First-principles data

r2SCAN's bands fitted to HSE06's (with spin-orbit coupling) run on Rb2Na2Sn2Sb2BrCl (R3m), temperature: 600, bands: hse06, carriers: electrons, doping: 19 finished: band gap used in the calculation (HSE06 with spin-orbit coupling) = 1.45 eV
r2SCAN's bands fitted to HSE06's (with spin-orbit coupling) run on corundum-type In₂O₃, temperature: 900, bands: hse06, carriers: electrons, doping: 19 finished: band gap used in the calculation (HSE06 with spin-orbit coupling) = 2.73 eV
r2SCAN's bands fitted to HSE06's (with spin-orbit coupling) run on antimonselite (Sb₂Se₃), temperature: 600, bands: hse06, carriers: electrons, doping: 19 finished: band gap used in the calculation (HSE06 with spin-orbit coupling) = 1.31 eV
r2SCAN's bands fitted to HSE06's (with spin-orbit coupling) run on Lu2GeI2 (R-3m), temperature: 900, bands: hse06, carriers: electrons, doping: 19 finished: band gap used in the calculation (HSE06 with spin-orbit coupling) = 0.47 eV